Calculated properties

1. amorphous In-Ga-Zn oxide (In:Ga:Zn = 2:1:1), O atom (neighbours Zn at 1.96 Å (which has 4 O), In at 2.09 Å (5 O), In at 2.11 Å (7 O); 2.72 Å from the defect) at interstitial H (charge -1; as H on metal; nearest metals In at 1.8 Å, In at 1.9 Å, Zn at 2.7 Å, Zn at 3.0 Å and In at 3.2 Å): LAK on r2SCAN geometries (remark: such values missed their lab check; a learned potential made the glass; usually not the lowest form at this charge) ¹⁷O C_Q 2.76 MHz, asymmetry ηQ of the quadrupole coupling tensor 0.58
2. sapphire (Al2O3), scandium atom occupying an aluminum lattice site, charge +1, spin 1/2, about C1 symmetry, nucleus: Al with 6 O at 1.82 to 1.99 Å, 1.86 Å from the atom with the most spin: HSE06 hybrid DFT e²qQ/h of ²⁷Al -2.78 MHz, asymmetry of the EFG tensor 0.62, ∫(ρ↑ − ρ↓) dV over the atom's Voronoi cell -0.009 electrons, local s-channel spin population (PAW-sphere projection) -0.003 electrons, net p-electron spin within the atom's projector augmented-wave sphere -0.005 electrons, Nd↑ − Nd↓ in the atom's PAW sphere -0.002 electrons